First-principles data

Within r²SCAN, a Zn atom (bonded to 4 O; 2.25 Å from the defect) at an O vacancy (charge +2; the missing O was bonded to 3 In and 1 Zn; nearest metals In at 2.1 Å, Zn at 2.2 Å, In at 2.4 Å, In at 2.9 Å and Ga at 3.0 Å) in amorphous InGaZnO4 (remark: not checked against measurements; a learned potential made the glass; without the cell's charged background, about 0.2 eV higher per unit of positive charge; with the core hole its sign may differ) is found to have an initial-state ΔBE(Zn 1s) vs. the Zn mean in the defect-free film of -0.07 eV and an initial-state contribution to the Zn 1s binding energy shift, referenced to the same atom with no defect present of -0.05 eV.
Within transition-state theory on rev-vdW-DF2//r²SCAN+rVV10 (no better than guessing on published processes), the initial uptake of tetrakis(tert-butoxo)hafnium after the inhibitor (dimethylamino)trimethylsilane (100 Pa; a full layer wherever it stays) on bare Cu(111) versus amorphous HfO2 with 6.7 OH per nm² (precursor at 10 Pa) (remark: this method missed its lab check on sticking probabilities; first steps on ideal surfaces, not a film's selectivity; one patch of a glass that a learned potential made; this approach missed its lab check on selectivity; uptake on HfO2 is rough) is found to have a lg of the substrate-to-substrate uptake rate ratio, Cu(111) divided by HfO2, T = 150 °C of 15.0.
Within r²SCAN, an In atom (bonded to 5 O; 2.64 Å from the defect) at an O vacancy (charge +2; the missing O was bonded to 4 In; nearest metals In at 2.2 Å, In at 2.5 Å, In at 2.6 Å, In at 2.6 Å and In at 3.7 Å) in amorphous In-Ga-Zn oxide (In:Ga:Zn = 10:1:1) (remark: such values missed their lab check, which had only other elements; a learned potential made the glass; the sign means little, as η is near 1) is found to have a ¹¹⁵In quadrupolar coupling constant C_Q of -241 MHz and an asymmetry parameter η of the electric field gradient tensor of 0.93.
cubic Al-Li compound Al3Li [#221] (0.2 at% Al above stoichiometry) was studied in r²SCAN + dilute-defect thermodynamics (remark: this method missed its lab check on diffusion in compounds; a lower path may exist), where its Q_eff (E_f + Em) for diffusion via Li vacancies at 300 °C equals 1.88 eV.
WF6 adsorbed on disordered RuO2 layer on Ru(0001), with 3.8 OH per nm² (a model of ruthenium's native oxide) (1.57 nm² supercell, gas pressure 10 Pa) was studied in transition-state theory on rev-vdW-DF2//r²SCAN+rVV10 (remark: not checked against measurements; includes a rearrangement of the surface; its electronic state is in doubt; one patch of a glass that a learned potential made), where its log10(equilibrium coverage) of the molecularly adsorbed species at 250 °C, as a fraction of sites and with reactions neglected equals -6.5.
Within rev-vdW-DF2, the surface reaction MoN(CO)(ads) → MoN(ads) + CO(ads) on Mo/N-terminated β-Mo2N(001) (remark: this method missed its lab check; the saddle is mainly another motion than the bond's breaking) is found to have a forward activation barrier from the adsorbed reactant of 0.24 eV.
Within r²SCAN, the midpoint of the γ-line for 1/6[11-2] slip on (111) in a disordered fcc Cu0.917Ge0.083 solid solution (neglecting segregation) (remark: rough) is found to have an expansion perpendicular to the fault plane of 0.05 Å.
Within r²SCAN+rVV10, wz-Al0.67Sc0.33N:Zn,Ti with 2.08% Zn and 2.08% Ti as percentages of all cation sites (fully relaxed, single Al30Sc16TiZnN48 SQS) is found to have a static dielectric constant perpendicular to c at fixed strain of 9.65 and a static dielectric tensor component ε33 at fixed strain of 13.69.
Within B3LYP-D4/C-PCM, the fourth transition state in the aqueous cleavage of the Zr-O bond of ZrF3-OZr(OH)3 (a cluster model of ZrO2) by H2O2 (keeping its O-O bond) (3 further explicit waters, etchant at 1 mol/L, a path on which the metal first binds the new group; at this point: 2 H transfers) is found to have a distance between the central Zr and the leaving O of 2.277 Å and an abs(ν_imag) of 497 1/cm.
Within r²SCAN, shear displacement by [10-1] across the (010) plane in orthorhombic titanium silicide TiSi2 [#63] (glide plane in the 1.58 Å interlayer gap, a the shortest and b the longest lattice vector) (remark: not checked against measurements) is found to have a γ_usf with in-plane atomic positions held fixed and relaxation along the plane normal of 1866 mJ/m², a position of the unstable stacking fault as a fraction of the slip vector (normal relaxation only) of 0.25 and a maximum restoring stress, relaxation along the plane normal only of 23.93 GPa.
Within r²SCAN, an O atom (bonded to 1 In and 3 Zn; 3.27 Å from the defect) at an O vacancy (charge 0; the missing O was bonded to 4 Zn; nearest metals Zn at 1.5 Å, Zn at 1.8 Å, Zn at 2.0 Å, Zn at 2.4 Å and Zn at 3.2 Å) in amorphous In-Zn mixed oxide with a molar In-to-Zn ratio of 1:5 (remark: such values missed their lab check; a learned potential made the glass) is found to have a ¹⁷O C_Q of -1.91 MHz and an asymmetry parameter η of the electric field gradient tensor of 0.78.
Within ωB97M-V//ωB97X-D3(BJ), the gas-phase reaction between Al(CH3)2Cl and atomic H yielding Al(CH2)(CH3)Cl and H2 by abstraction is found to have a ratio of the Eckart tunneling-corrected to the uncorrected rate constant for the highest TS at 100 °C of 4.6, a ratio of the Eckart tunneling-corrected to the uncorrected rate constant for the highest TS at 200 °C of 2.5, a ratio of the Eckart tunneling-corrected to the uncorrected rate constant for the highest TS at 300 °C of 1.9 and a ratio of the Eckart tunneling-corrected to the uncorrected rate constant for the highest TS at 400 °C of 1.6.
gaseous AlMe2(acac) (name: (acetylacetonato)dimethylaluminium) was studied in ωB97M-V//ωB97X-D3(BJ), where its C 2p contribution to the orbital occupied by the extra electron at the optimized anion geometry equals 65 %, its O 2p contribution to the orbital occupied by the extra electron at the optimized anion geometry equals 21 %, its H 1s contribution to the orbital occupied by the extra electron at the optimized anion geometry equals 9 %, its weight of the relaxed anion's excess-electron orbital outside the span of the occupied free-atom shells equals 5 % and its √⟨r²⟩ of the excess-electron orbital at the anion's equilibrium structure equals 2.1 Å.
Within CCSD(T)//ωB97X-D3(BJ), the homogeneous gas reaction in which TiCl4 and SiH(CH3)3 swap ligands to yield TiHCl3 and SiCl(CH3)3 (remark: not checked against measurements; its basis overbinds saddles with such heavy atoms, so the barrier is probably too low) is found to have a Δ‡H at 298 K (singlet PES, referenced to separated reactants) of 101.1 kJ/mol.
WPt2 [Immm] (r2SCAN structure, axes a < b < c) was studied in r²SCAN, where its product of bulk resistivity and electron mean free path for current along a, with constant mean free path equals 5.08 ×10⁻¹⁶ Ω m², its ρ₀λ product along b (constant mean free path approximation) equals 11.2 ×10⁻¹⁶ Ω m², its c-axis ρ₀λ figure of merit in the constant-mean-free-path approximation equals 19.3 ×10⁻¹⁶ Ω m² and its constant-mean-free-path ρλ (harmonic mean over the three principal axes) equals 8.87 ×10⁻¹⁶ Ω m².
A Zn atom (bonded to 4 O at 1.91 to 2.08 Å) (the 3rd highest in coupling of 3 such) in amorphous 2:2:1 indium-gallium-zinc oxide (undefected host, quenched structure no. 1) was studied in LAK on r²SCAN geometries (remark: such values missed their lab check; a learned potential made the glass), where its zinc-67 quadrupolar coupling C_Q equals -23.1 MHz.
The reaction O-H* + Hf(NMe2)4 → O-Hf(NMe2)3* + HNMe2 (Hf(NMe2)4 = tetrakis(dimethylamido)hafnium) at a full inhibitor layer of (dimethylamino)trimethylsilane (bound by SiMe3(NMe2) + H* → SiC3H9* + C2H7N; 2.0 per nm²) on β-Si3N4(0001) with 6.0 OH/nm² and 6.0 NH/nm² (A = 1.50 nm² per cell) was studied in rev-vdW-DF2//r²SCAN+rVV10 (remark: not checked against measurements; from a constrained structure, not a true saddle; the slab has a lower form), where its transition-state level, with the zero of energy at the separated reactants equals 0.95 eV, its activation barrier from the adsorbed state equals 1.41 eV and its transition-state energy difference between the inhibited and uninhibited surfaces (inhibited − uninhibited, each at its best site) equals 1.82 eV.
Within r²SCAN+rVV10, one Kr atom in amorphous Al2O3 network (solute at rest in its lowest-energy site in one amorphous cell, centred 2.48 Å from the nearest atom of the solute-free host, minimum solute–host separation r(Kr–O) = 2.71 Å) (remark: a learned potential made the glass) is found to have a harmonic vibrational frequency of the guest's highest mode with the glass atoms frozen of 160 1/cm, a 2nd highest harmonic eigenfrequency of the guest with the glass immobilised of 120 1/cm and a 3rd highest harmonic normal-mode frequency of the gas species with the glass network fixed of 110 1/cm.
the gas-phase reaction Ti(NMe2)3(Me-amd) → Ti(NMe2)3 + Me-amd (Me-amd: N,N'-dimethylacetamidinato) was studied in r²SCAN-D4//PBE0-D3(BJ) (remark: not checked against measurements), where its bond dissociation enthalpy (BDE) at 298 K equals 368.9 kJ/mol.
Within ωB97X-D3(BJ), gaseous As(NMe2)⁻ (doublet, anion of: (dimethylamido)arsenic) is found to have an E_ZPE of 2.204 eV.
Within ωB97M-V//r²SCAN+rVV10, the reaction AlH2* + F* → Al vacancy + AlH2F(g) at a top Al atom (originally bonded to 4 F and 2 O) on AlOF in amorphous form (with surface reconstruction, 1.39 nm² surface cell) (remark: not checked against measurements; a state may be metastable; one site of one small amorphous model) is found to have an energy required for desorption of the etch product of 4.62 eV.
Na-for-Ta substitution in amorphous Ta50Si20N30 (avg. over sites) was studied in PBEsol on r²SCAN geometries (remark: not checked against measurements; a learned potential made the glass), where its E_sub with μ_Na and μ_Ta set to the bulk elements equals 2.00 eV.
Within rev-vdW-DF2, the band of the bend of CH bonded to two C and Hf (the highest in wavenumber of 5 such; 2 modes per cell) at the reacting site after the step O-H* + Hf(MeCp)2Me(OMe) → O-Hf(MeCp)2(OMe)* + CH4 on (101) surface of α-cristobalite SiO2 with 4.9 Q³ silanols/nm² (in-plane cell area of 1.6 nm²) (remark: not checked against measurements; the product may have lower forms) is found to have an IR intensity per cell with the field normal to the surface of 2.2 km/mol.
gaseous Nb(NMe2)4 (name: tetrakis(dimethylamido)niobium) was studied in ωB97X-D3(BJ), where its centre-to-ligand Nb–N distance equals 1.990 Å, its smallest ∠(N–Nb–N) equals 109 ° and its widest N–Nb–N angle equals 110 °.
Within RPBE, Al3Sc [Pm-3m] (L12 structure, in tension along [100], other stresses relaxed) is found to have a tensile Cauchy stress σ at a strain of 1% of 1.63 GPa, a tensile Cauchy stress σ at a strain of 2.5% of 3.93 GPa, a tensile Cauchy stress σ at a strain of 5% of 7.19 GPa, a tensile Cauchy stress σ at a strain of 7.5% of 9.82 GPa, a tensile Cauchy stress σ at a strain of 10% of 11.3 GPa and a tensile Cauchy stress σ at a strain of 12.5% of 12.2 GPa.
Within harmonic transition-state theory on optB88-vdW//rev-vdW-DF2, SiN(CH3)2* dissociation to N(CH3)2* + Si* at the Si-terminated NbSi2(10-12) surface (remark: the same calculation in rev-vdW-DF2 missed its lab check on barriers; a lower path, on which other bonds change too, may exist) is found to have a log10 of the forward rate coefficient in s⁻¹ at 200 °C of 3.6, a log10 of the forward rate coefficient in s⁻¹ at 300 °C of 5.0, a log10 of the forward rate coefficient in s⁻¹ at 400 °C of 6.1 and a log10 kb (s⁻¹ per site, unit coverages) at 300 °C of 4.9.
Within r²SCAN, a Zn atom (bonded to 4 O at 1.94 to 2.00 Å) in amorphous In-Ga-Zn oxide (In:Ga:Zn = 4:2:3) (defect-free, quenched sample 5) (remark: such values missed their lab check; a learned potential made the glass) is found to have a zinc-67 quadrupolar coupling C_Q of -15.3 MHz and an asymmetry parameter η of the electric field gradient tensor of 0.22.
Within r²SCAN+rVV10, one Ar atom in amorphous Al3O3N network (bottleneck in one glass cell, saddle-point geometry, ring composition 6 Al + 1 N + 5 O, center-to-nearest-atom distance 1.33 Å in the unperturbed host, shortest contact r(Ar···O) = 2.58 Å) (remark: a learned potential made the glass; bonds of the glass change; a lower path may be missing) is found to have an Ar Bader charge of -0.09 e, a displacement of the most displaced atom of the amorphous host of 1.36 Å and a glass-network distortion energy ΔE_dist of 4.23 eV.
Substitutional Be in cubic C [#227] (lowest-energy structure taken separately for each charge) was studied in HSE, where its formation energy change ΔE_form at the VBM for defect charge -1 and a -1.5% hydrostatic change in cell volume equals 180 meV, its formation energy change ΔE_form at the VBM for defect charge -1 and a +1.5% hydrostatic change in cell volume equals -181 meV, its strain-induced change in formation energy of the defect in charge state -1 with the Fermi level at the valence band maximum, most favourable orientation, (001) biaxial strain of -2% equals 192 meV, its strain-induced change in formation energy of the defect in charge state -1 with the Fermi level at the valence band maximum, most favourable orientation, (001) biaxial strain of +2% equals -736 meV, its strain-induced shift in formation energy for the lowest-energy defect orientation, uniaxial stress along [110], -1% strain, q = -1, EF = E_VBM equals 10 meV and its strain-induced shift in formation energy for the lowest-energy defect orientation, uniaxial stress along [110], +1% strain, q = -1, EF = E_VBM equals -195 meV.
Within detailed balance with unit sticking on optB88-vdW//rev-vdW-DF2, Ru(C6H6)(chd) adsorbed on Ru/Si-terminated CsCl-type RuSi(110) (chd: 1,3-cyclohexadiene) (remark: the same calculation in rev-vdW-DF2 missed its lab check on binding energies) is found to have a log10 of the thermal desorption rate constant k_des in s⁻¹ at 200 °C of 8.3, a log10 of the thermal desorption rate constant k_des in s⁻¹ at 300 °C of 9.9 and a log10 of the thermal desorption rate constant k_des in s⁻¹ at 400 °C of 11.0.
Within r²SCAN, a free-standing [0001] nanowire (d = 0.48 nm) of hexagonal vanadium silicide VSi2 [#180] (longitudinal transport at 300 K, one 9-atom V3Si6 unit per period) (remark: not checked against measurements; partly reconstructed from the ideal cut; magnetic here, unlike the bulk, perhaps spuriously; functionals differ widely on its moments; a lower magnetic state may have been missed) is found to have a ballistic conductance Gb of 1.05 G₀, a G_ballistic/A of 0.456 ×10¹⁵ S/m², a ballistic conductance per area normalized to the bulk value of 1.13, a relative conductivity σ/σ_bulk (constant-τ approximation, same τ for both) of 0.727 and a G↑/(G↑ + G↓) in the ballistic limit (↑ = majority spin) of 48 %.
the isolated neutral Rh–Pd diatomic system (positive sign corresponds to δ+ on Pd, lowest electronic state obtained) was studied in scalar-relativistic r²SCAN, where its μ at 0.35 Å separation equals -1.30 D, its μ at 0.4 Å separation equals -0.40 D, its μ at 0.45 Å separation equals -0.66 D, its μ at 0.5 Å separation equals -0.76 D, its μ at 0.6 Å separation equals -0.72 D and its μ at 0.7 Å separation equals -0.30 D.